First-principles data

MgPt6Sn (P4/mmm), neutral Sn vacancy, 32-atom cell, from the pure elements; MS0 (remark: doubtful: it includes the strain energy of another functional's geometry); E_f: 3.26 eV
Au12AgZn3 (P4/mmm), neutral Au vacancy (site 3 of 5), 32-atom cell, from the pure elements; OFR2 (remark: doubtful: it includes the strain energy of another functional's geometry); E_f: 0.59 eV
CoMnB2 (Pmc2_1, #26), neutral point defect V_B (site 1 of 2), 32-atom cell, chemical potentials of the pure elements; DFT (PBEsol); E_f: 1.68 eV
HgAg2SiSe2Te2 (C2, #5), neutral point defect Se_Si, 32-atom cell, chemical potentials of the pure elements; DFT (PBEsol); E_f: 1.81 eV
IrFr4O4 (C2/m, #12), neutral point defect V_Ir, 36-atom cell, chemical potentials of the pure elements; DFT (PBEsol) (remark: not the ground state); E_f: 5.09 eV
AlGa3NAs3 (Pm, #6), neutral point defect V_Ga (site 3 of 3), 32-atom cell, chemical potentials of the pure elements; DFT-LDA (remark: doubtful: it includes the strain energy of another functional's geometry); E_f: 2.37 eV
AlIn5As2Sb4 (Pmm2, #25), neutral point defect V_In (site 1 of 5), 24-atom cell, chemical potentials of the pure elements; PET-OMat-S (machine-learned potential) (remark: doubtful); E_f: 0.45 eV
Ga3Rh2RuSc3 (P-62m, #189), neutral point defect Ga_Rh, 27-atom cell, chemical potentials of the pure elements; rMS-RPBEl (remark: doubtful: it includes the strain energy of another functional's geometry); E_f: 0.52 eV
monoclinic NaOH (P21/m), neutral O vacancy, 24-atom cell, from the pure elements; DFT (PBEsol); E_f: 3.62 eV
ordered Ga0.25Al0.75As (I-42m, #121), neutral point defect V_Al (site 2 of 2), 32-atom cell, chemical potentials of the pure elements; TM (remark: doubtful: it includes the strain energy of another functional's geometry); E_f: 3.78 eV
ScZrIrAg (F-43m), neutral Ag-on-Zr antisite, 32-atom cell, from the pure elements; HSE06 hybrid DFT (remark: doubtful: it includes the strain energy of another functional's geometry); E_f: 0.63 eV
ReNbS2Te2 (Imm2, #44), neutral point defect V_Te (next to 2 Nb and 1 Re), 36-atom cell, chemical potentials of the pure elements; r2SCAN meta-GGA; E_f: 1.66 eV
MoTaS2Se2 (P3m1, #156), neutral point defect Mo_i, 36-atom cell, chemical potentials of the pure elements; TM (remark: doubtful: it includes the strain energy of another functional's geometry); E_f: 2.61 eV
YRh2As2 (P4/nmm), neutral Y vacancy, 30-atom cell, from the pure elements; r2SCAN meta-GGA; E_f: 4.04 eV
Rh2IrTa3 (P4/mmm, #123), neutral point defect Rh_Ta (next to 8 Rh and 4 Ta), 24-atom cell, chemical potentials of the pure elements; r2SCAN meta-GGA; E_f: -0.20 eV
WSnCdO6 (P4_2nm, #102), neutral point defect V_Cd, 36-atom cell, chemical potentials of the pure elements; r2SCAN+D3(BJ)-ATM; E_f: 5.75 eV